DFT results

r2SCAN gives Bi4Sc3InO16 (P2) a volume of 12.7 Å3/atom.
HSE06 predicts that BaCuInS3 (Cmcm, No. 63) has a calculated direct band gap of 1.50 eV and a calculated fundamental gap including spin–orbit effects of 1.49 eV.